DFT results

CaNb2Pt2 (Fmmm) by BEEF-vdW => density of states N(E) averaged over approximately EF ± 0.4 eV 1.149 states/eV per atom
FeNiRh4S8 (F-43m) by MS2 => calculated band gap 0.0 eV
F8Zn2Zr(1 1 0) (C2/m), 11.2 Å film by LDA (remark: doubtful: it includes the strain energy of another functional's geometry) => surface energy σ 0.9 J/m²
Au9Mg2Mn (P4/mmm), neutral gold-on-magnesium antisite, 24-atom cell by PBEsol+DMFT => max. long-lived d moment (PM state) 3.813 μ_B, largest instantaneous d-electron local moment 3.886 μ_B
As4Be4Ge3P2Sb2Si (P1) by PBEsol => mixing energy relative to Be2Ge2PSbAs2 and Be2Si2PSbAs2 in the P1 structure 0.117 meV per atom
C3Nb4V2(10-10) (P31m), 13.7 Å film by HISS (remark: doubtful: it includes the strain energy of another functional's geometry) => surface energy σ 3.4 J/m²
AuCu2Zn (I-4m2), (100) surface, 5.6 Å film by r²SCAN => work function φ 4.5 eV
Cd2S3TeZn2(11-20) (R3m), 8.1 Å film by HSE06 => calculated band gap 2.5 eV
NiTi(0 0 1) (P21/m), 18.6 Å film by PET-OMat-S (machine-learned potential) => surface energy σ 1.6 J/m²
MnMo5Nb6 (Immm), neutral manganese-on-molybdenum antisite (site 1 of 3), 24-atom cell by HSE06 => density of states N(E) averaged over approximately EF ± 0.4 eV 0.572 states/eV per atom
AgAlZr (P31m), neutral silver self-interstitial, 27-atom cell, from the pure elements by r²SCAN => formation energy 2.2 eV
Mo5NbW2 (I4/mmm) by r2SCAN+SOC => density of states N(E) averaged over approximately EF ± 0.4 eV 0.464 states/eV per atom
Ge4MoW, (110) film, about 9 Å thick by r²SCAN => density of states N(E) averaged over approximately EF ± 0.2 eV 0.565 states/eV per atom
FeSi2 (P4/mmm), substitutional ruthenium on the iron site, 1 in 8 by r²SCAN => lattice constant a 2.707 Å, lattice constant c 5.117 Å, mean dopant–neighbour distance over the 8 closest atoms 2.431 Å, volume change per atom 2.175 %
B2CFe3Sc6Zn3 (C2/m) by GAM => net magnetic moment μ 0.1 Bohr magnetons per atom
I3K2Rb(0 1 0) (Immm), 10.7 Å film by LDA => ionisation energy 5.9 eV